According to DFT (LDA), Ag2Au3Zn [P4/mmm] has a ΔEf of -0.13 eV per atom. At the WC level, Cs2TaOBrF4 [I4mm, No. 107] shows a ΔEf of -3.06 eV per atom.